- bare Cu(111), reaction [C4H9S]* + Ru(acac)2(CO)2 → acac* + [C4H9S]Ru(acac)(CO)2 (Ru(acac)2(CO)2 = bis(acetylacetonato)dicarbonylruthenium) at a full inhibitor layer of butanethiol (bound by BuSH → C4H9S* + ½ H2; 6.1 per nm²), 1.48 nm² cell, gas at 10 Pa: transition-state theory on r2SCAN+rVV10 (remark: not checked against measurements; a structure isn't fully relaxed; a surface atom is drawn up, over an unknown barrier; an inhibitor lifts off the surface, over an unknown barrier; from a constrained structure, not a true saddle; with estimated vibrations) log10 of the forward prefactor in s⁻¹ at 250 °C, with the adsorbed state as the initial state 12.8, log10 of the rate constant from the adsorbed state in s⁻¹ at 250 °C -30.3
- amorphous HfO2 with 6.7 OH per nm², diethylzinc adsorbed on a full inhibitor layer of (dimethylamino)trimethylsilane (bound by SiMe3(NMe2) + H* → SiC3H9* + C2H7N; 2.5 per nm²), 1.19 nm² cell: r2SCAN+rVV10 (remark: one patch of a glass that a learned potential made) shortest distance from the molecule's Zn to an inhibitor's H 2.57 angstrom, h(Zn) of the precursor above the uppermost heavy atom of the unperturbed layer -0.3 angstrom, net molecular charge in the adsorbed state (Bader partitioning) -0.01 e
- TiN (100), bare, reaction [C2H5O]* + Ru(chd)(CO)3 → [C2H5O]Ru(chd)(CO)2* + CO (Ru(chd)(CO)3 = tricarbonyl(1,3-cyclohexadiene)ruthenium) at a full inhibitor layer of ethanol (bound by EtOH → C2H5O* + ½ H2; 6.7 per nm²), 1.78 nm² supercell, gas pressure 10 Pa: transition-state theory on rev-vdW-DF2//r2SCAN+rVV10 (remark: not checked against measurements; from a constrained structure, not a true saddle; its electronic state is in doubt; with estimated vibrations) log10 of the rate constant from the adsorbed state in s⁻¹ at 250 °C -43.8
- (2×2)-O/Ru(0001) with 1/4 ML of O at hcp sites, reaction Hf(MeCp)2Me(OMe) → Hf(MeCp)2(OMe)* + Me* (Hf(MeCp)2Me(OMe) = methoxo(methyl)bis(methylcyclopentadienyl)hafnium), cell footprint 1.01 nm²: rev-vdW-DF2//r2SCAN+rVV10 (remark: r2SCAN+rVV10 missed its lab check on barriers; a lower path may exist; crowded by its periodic images) energy barrier with respect to the adsorbed state 0.12 eV, ΔETS (vs. separated reactants) -1.19 eV
- amorphous SiO2 surface with an OH density of 4.1 nm⁻², dicarbonyl(cyclopentadienyl)(ethyl)ruthenium adsorbed on a full inhibitor layer of acetic acid (bound by AcOH + OH* → C2H3O2* + H2O; 3.4 per nm²), cell footprint 1.45 nm²: transition-state theory on ωB97M-V//r2SCAN+rVV10 (remark: not checked against measurements; one patch of a glass that a learned potential made; the slab has a lower form; with estimated vibrations) Arrhenius activation energy of molecular desorption at 250 °C 0.68 eV, log10 of the molecular desorption rate constant in s⁻¹ at 150 °C 9.9, log10 of the molecular desorption rate constant in s⁻¹ at 250 °C 11.4, log10 of the molecular desorption rate constant in s⁻¹ at 350 °C 12.5
- clean (110) surface of tungsten, (cyclopentadienyl)tris(dimethylamido)zirconium adsorbed on a full inhibitor layer of butanethiol (bound by BuSH → C4H9S* + ½ H2; 6.1 per nm²), less one molecule per cell,, cell footprint 1.48 nm²: r2SCAN+rVV10 (remark: the reference layer relaxed to a lower form) shortest distance from the molecule's C to an inhibitor's H 2.66 angstrom, h(Zr) of the precursor above the uppermost heavy atom of the unperturbed layer 3.4 angstrom, net molecular charge in the adsorbed state (Bader partitioning) 0.01 e